Simulation summary

a-InGaZnO4, Ga atom (bonded to 5 O; 3.02 Å from the defect) at an O vacancy holding two H (charge +2; as one H on metal and a hydroxyl; the missing O was bonded to 2 Ga and 1 Zn; nearest metals Ga at 1.8 Å, Ga at 1.9 Å, Zn at 2.5 Å, Zn at 3.9 Å and Ga at 3.9 Å)
functional: LAK on r2SCAN geometries
remark: such values missed their lab check; a learned potential made the glass
gallium-71 quadrupolar coupling C_Q: 13.1 MHz